First-principles data

(11-20) Al2PAs surface [R3m], 5.9 Å thin film; PBE0@PBE; E_vac − E_VBM 6.2 eV